When KZnBi (space group P63/mmc, hexagonal) is calculated with r2SCAN+rVV10, the crystallographic density Dx is 5.32 g cm⁻³, the E_hull (compound itself excluded from the hull) is -29 meV atom⁻¹, the E_coh per atom is 2.08 eV/atom and the total DOS at the Fermi energy is 0.01 per eV per atom.
When KGeI3 (potassium germanium triiodide) (space group Pna21, orthorhombic) is calculated with r2SCAN+rVV10, the crystallographic density Dx is 4.22 g cm⁻³, the E_hull (compound itself excluded from the hull) is 9 meV atom⁻¹ and the E_coh per atom is 2.73 eV/atom.